DFT results

Task: estimate the r²SCAN+rVV10 result for the reaction Si-O + HF → Si-F + H-O of one molecule with one Si-O bond in PSG with a cation fraction P/(P + Si) of 1/9 (model Si₃₂P₄O₇₄) (for one 1.63 Å Si–O bond chosen for its low-energy transition state, attacked Si coordinated by 4 O, leaving O by 2 Si, Si–O–Si angle 127°) (remark: the glass is a bond-switching model).
Answer: zero-point contribution to the precursor-state energy (referenced to the gas-phase molecule and pristine glass) 0.07 eV, zero-point correction to E_TS, with the free gas and the empty glass as reference -0.02 eV and ZPE correction to the reaction energy (from the gas-phase molecule and pristine glass) 0.10 eV

Q: What does r²SCAN+rVV10 give for the reaction Si-C + NH3 → Si-NH2 + H-C of one molecule with one Si-C bond in hydrogenated amorphous silicon carbonitride (SiCN:H) with 39% H (modelled as Si36N22C28H54) (at one 1.92 Å bond picked for a low transition state, with the attacked Si bonded to 2 N and 2 C, and the leaving C to 1 H and 3 Si at angles of 93°, 102° and 146° to the bond) (remark: the glass is a bond-switching model)?
A: The zero-point contribution to the precursor-state energy (referenced to the gas-phase molecule and pristine glass) is 0.03 eV, the zero-point correction to E_TS, with the free gas and the empty glass as reference is -0.01 eV and the ZPE correction to the reaction energy (from the gas-phase molecule and pristine glass) is 0.12 eV.

Q: What does r²SCAN+rVV10 give for the reaction Si-O + HCl → Si-Cl + H-O of one molecule with one Si-O bond in porous methylated silica glass (SiCOH) containing two CH3 groups per three Si (modeled by Si₂₇C₁₈O₄₅H₅₄) (for one representative 1.61 Å Si–O bond, attacked Si coordinated by 4 O, leaving O by 2 Si, Si–O–Si angle 149°) (remark: the glass is a bond-switching model)?
A: The zero-point contribution to the precursor-state energy (referenced to the gas-phase molecule and pristine glass) is 0.05 eV and the ZPE correction to the reaction energy (from the gas-phase molecule and pristine glass) is 0.14 eV.

Q: What does r²SCAN+rVV10 give for the reaction Hf-O + H2O → Hf-OH + H-O of one molecule with one Hf-O bond in Hf₂Si₂O₅N₂ in non-crystalline form (single 2.21 Å bond picked for low TS energy, attacked Hf 6-fold coordinated by O, leaving O 3-fold coordinated by Hf with its other bonds at 99° and 137° to this one) (remark: a learned potential made the glass; other bonds change too)?
A: The zero-point contribution to the precursor-state energy (referenced to the gas-phase molecule and pristine glass) is 0.10 eV.